[r2SCAN+rVV10] Ca/Hf co-substituted wurtzite Al0.67Sc0.33N with cation-site fractions of 4.17% Ca and 4.17% Hf, stress-free, Al28Sc16Hf2Ca2N48 SQS supercell, one configuration, monodomain (remark: this method missed its lab check): piezoelectric constant d33 = 28.2 pm/V, piezoelectric constant d31 = -10.4 pm/V, piezoelectric constant d15 = -2.7 pm/V, piezoelectric constant d33,f of a clamped film (along c) = 13.60 pm/V
[HSE06] HfO2 (Pca21), C on O's site next to Ti on Hf's site, charge -1, spin 1/2, on the O site with 3 Hf at a mean 2.10 Å, about C1 symmetry, nucleus: O with 2 Hf at 2.02 to 2.12 Å and 1 Ti at 2.10 Å, 2.66 Å from the atom with the most spin (remark: this charge is never the stable one; the electron may be partly the host's own): principal ¹⁷O hyperfine value (smallest in size) = -4.27 MHz, principal ¹⁷O hyperfine value (middle in size) = -4.44 MHz, principal ¹⁷O hyperfine value (largest in size) = -22.2 MHz, core-polarization part of the isotropic ¹⁷O hyperfine coupling = 4.61 MHz
[HSE06] fluorite calcium fluoride, lanthanum incorporated on the calcium sublattice, overall spin moment 1 μB when the defect charge is 0, 0 μB when it is -1, metastable arrangement when it is -1 (remark: such energies were too low in their lab check): vertical photoionization energy (electron release from charge -1) = 1.38 eV, vertical emission energy if radiative (hole capture at charge -1) = 8.06 eV
[RPBE//rev-vdW-DF2] the reaction Cu(dmap)2* → Cu(dmap)* + dmap* on Al-terminated θ-CuAl2(001) precovered with 21.9 Cu per nm², 1.83 nm² cell, dmap: 1-dimethylamino-2-propoxide (remark: the surface itself rearranges; a bond is so stretched that an adsorbate may be little more than its pieces; the layer has a lower arrangement that the search missed; the saddle has no imaginary mode on a rigid slab; the layer rearranges into a lower form than its reference; the layer is metastable): activation barrier from the adsorbed reactant = 0.25 eV
[HSE06] 2H-aluminum nitride, silicon incorporated on the aluminum sublattice next to zirconium incorporated on the aluminum sublattice, charge 0, spin 1, about C1 symmetry, nucleus: Zr with 5 N at 2.12 to 2.67 Å, part of the defect and with the most spin (remark: hardly checked against measurements for such a metal; the orbital term is left out, and may be large; the isotropic part lacks core polarization): axial ⁹¹Zr hyperfine coupling b (A∥ = a + 2b) = -6.27 MHz
[rev-vdW-DF2//r2SCAN+rVV10] clean (110) surface of InAs, reaction Be (adatom) + In (top layer) → Be (top layer) + In (adatom) (incorporation of an adatom), cell cross-section 1.57 nm² parallel to the surface (remark: not checked against measurements): incorporation energy (negative if favourable) = -1.92 eV
[PBE0-D3(BJ) on r2SCAN+rVV10 geometries] SiBCN glass (H atomic fraction 8%, model stoichiometry Si28B24N54C8H10), reaction B-N + CH3OH → B-OCH3 + H-N of one molecule with one B-N bond, at a 1.43 Å bond chosen as representative, where the B under attack is bound to 2 N and 1 C and the departing N to 2 B and 1 Si, that N having back bonds at 107° and 120° to the bond (remark: the glass is a bond-switching model; this glass's gap and easiest reactions may be those of defects; the highest of 2 saddles; the H passes by way of another atom; the attacked bond doesn't fully break): calculated gap of the cell at Γ (at the transition state) = 3.71 eV
[r2SCAN ΔSCF] amorphous In-Ga-Zn oxide (In:Ga:Zn = 3:1:1), O atom (neighbours Ga at 1.77 Å (which has 5 O), Ga at 1.82 Å (5 O); 2.56 Å from the defect) at interstitial H (charge -1; as H on metal; nearest metals In at 1.8 Å, In at 2.2 Å, In at 2.8 Å, Ga at 3.6 Å and In at 3.6 Å) (remark: not checked against measurements; a learned potential made the glass; the structure isn't a minimum in HSE06; usually not the lowest form at this charge; includes a lasting rearrangement of the glass; without the cell's charged background, about 0.2 eV higher per unit of positive charge): core-level O 1s binding-energy shift (relative to its element's mean in the defect-free film) = -1.02 eV
[LDA + Kubo-Greenwood on PBEsol geometries] titanium disilicide (Fddd, #70), fluorine atoms randomly occupying silicon lattice sites, 2.9 defects per 100 lattice sites, i.e. 4% of the Si sublattice, static lattice, directionally averaged: residual resistivity = 80.6 μΩ cm, residual resistivity per defect concentration = 28 μΩ cm per % of sites
[RPBE//rev-vdW-DF2] loss of CH3 from adsorbed Al(CH3)3, giving Al(CH3)2* and CH3*, on Al-terminated RuAl(100) already carrying 11.2 CO per nm², 1.07 nm² of surface per periodic cell (remark: it may split as it lands; the surface itself rearranges; the layer rearranges into a higher form than its reference, and a lower one may exist; the path may rise further; only an estimate, as no saddle converged; the reactant is unbound in this method, so this means little): activation barrier from the adsorbed reactant = 6.69 eV
[r2SCAN on HSE06 geometries] alpha-aluminum oxide, calcium incorporated on the aluminum sublattice next to zirconium incorporated on the aluminum sublattice, charge +1, spin 1/2, about C1 symmetry, nucleus: O with 4 Al at 1.86 to 1.98 Å, 2.61 Å from the atom with the most spin (remark: in a test radical the isotropic part was over 25% off the all-electron value): isotropic ¹⁷O hyperfine coupling a = -5.00 MHz, axial ¹⁷O hyperfine coupling b (A∥ = a + 2b) = -6.19 MHz
[RPBE on r2SCAN geometries] added Au atom in a-W64B20N16, seeded in the largest open-volume sites and relaxed, site-averaged (remark: not checked against measurements; a learned potential made the glass; the glass settled further at some sites): solution energy (against bulk Au) = 1.39 eV
[B3LYP-D4/C-PCM] second transition state in the aqueous cleavage of the Si-H bond of SiH2(NH2)-H (a cluster model of hydrogen-rich nitride or polysilazane) by OH⁻, 3 further explicit waters, etchant at 1 mol/L, associative path; at this point: H transfer: Si-H distance (bond to the leaving group) = 1.512 Å, magnitude of the imaginary frequency = 855 cm-1
[RPBE//rev-vdW-DF2] the reaction Mo((CH3)3CN)2Cl2* → Mo((CH3)3CN)2Cl* + Cl* on Mo(110) precovered with 14.3 Zn per nm², 1.75 nm² cell (remark: the top lies below the separated reactants or products): energy of the transition state relative to the gas-phase reactant = 0.81 eV
[HSE06] monoclinic ZrO2 (P21/c), Nb on Zr's site next to Y on Zr's site, in its lowest form at each charge (remark: the supercell may bias an open shell's anisotropy; not checked against measurements): transition level above the valence band top at a hydrostatic volume change of -1.5% (+1/0) = 0.358 eV, transition level above the valence band top at a hydrostatic volume change of +1.5% (+1/0) = 0.378 eV, transition level above the valence band top at -2% biaxial strain in the (001) plane (+1/0) = 0.386 eV, transition level above the valence band top at +2% biaxial strain in the (001) plane (+1/0) = 0.390 eV, transition level above the valence band top at -1% strain under uniaxial stress along [100] (+1/0) = 0.366 eV, transition level above the valence band top at +1% strain under uniaxial stress along [100] (+1/0) = 0.356 eV
[LAK on r2SCAN geometries] amorphous In-Zn-O with In:Zn = 2:1, O atom (bonded to 2 In and 2 Zn; 3.41 Å from the defect) at interstitial H (charge -1; as a hydroxyl; nearest metals Zn at 2.2 Å, In at 2.3 Å, In at 2.4 Å, In at 2.6 Å and Zn at 2.7 Å) (remark: such values missed their lab check; a learned potential made the glass; it may ionize in a larger cell; metals trap two of the electrons, and in HSE06 such forms are almost never as stable as charge +1; includes a lasting rearrangement of the glass): quadrupole coupling C_Q of ¹⁷O = -1.90 MHz